DFT results

tetragonal YAmV<sub>2</sub>O<sub>8</sub> (I-4m2, No. 119) by DFT (r2SCAN) -> hole effective mass along [001] 18 m0
K2SBr2Cl4 (I4/m) by r²SCAN+rVV10 -> m<sub>h</sub>* (ab plane) 3.0 m0, hole effective mass along [001] 0.75 m0
monoclinic Cu<sub>3</sub>B<sub>2</sub>P<sub>2</sub>O<sub>9</sub>(HPO<sub>4</sub>)(OH)<sub>2</sub> (Cc, No. 9) by DFT (r2SCAN) -> m* of holes at 2° from the a-axis 18 m0, m<sub>h</sub>* (2° from c*) 41 m0
monoclinic AmSbO<sub>4</sub> (P2<sub>1</sub>/c, No. 14) by DFT (r2SCAN) -> effective mass of holes in the b direction 25 m0, effective mass of holes in a direction inclined at 7° to [101] 43 m0
triclinic C<sub>7</sub>H<sub>6</sub>BFO<sub>3</sub> (P-1, No. 2) by r²SCAN+rVV10 -> m* of holes at 14° from the a-axis 13 m0, hole effective mass at 14° from the b axis 14 m0, m<sub>h</sub>* (12° from c*) 27 m0
Gd6ZnSi2S14 (P3) by DFT (r2SCAN) -> m<sub>h</sub>* (ab plane) 3.2 m0, hole effective mass along [001] 3.8 m0
monoclinic Y<sub>2</sub>SnS<sub>4</sub> (C2/m, No. 12) by r²SCAN+rVV10 -> valence-band hole effective mass at an angle of 7° to the reciprocal axis a* 0.38 m0, effective mass of holes in the b direction 0.90 m0, effective hole mass along a direction tilted 7° from the c axis 0.94 m0
RbAsF4 (P21) by DFT (r2SCAN) -> effective mass of holes in the b direction 7.6 m0, m<sub>h</sub>* (5° from c*) 19 m0
monoclinic AuP<sub>2</sub>O<sub>6</sub> (C2/c, No. 15) by DFT (r2SCAN) -> effective mass of holes in a direction inclined at 11° to [101] 7.9 m0, effective mass of holes in the b direction 9.5 m0, effective mass of holes in a direction inclined at 26° to [10−1] 30 m0
monoclinic C<sub>9</sub>H<sub>6</sub>O<sub>4</sub> (P2<sub>1</sub>/c, No. 14) by r²SCAN+rVV10 -> hole mass along the a-axis 2.5 m0, effective mass of holes in the b direction 48 m0
triclinic RbIrH<sub>2</sub>Cl<sub>8</sub> (P-1, No. 2) by r²SCAN+rVV10 -> hole effective mass at 2° from the b axis 2.9 m0, hole effective mass along [10−1] 15 m0, effective mass of holes in a direction inclined at 19° to [101] 31 m0
monoclinic Bi<sub>14</sub>O<sub>16</sub>(SeO<sub>4</sub>)<sub>5</sub> (C2, No. 5) by DFT (r2SCAN) -> effective mass of holes in the b direction 6.6 m0, m<sub>h</sub>* (21° from c*) 7.9 m0, effective mass of holes in a direction inclined at 9° to [10−1] 10 m0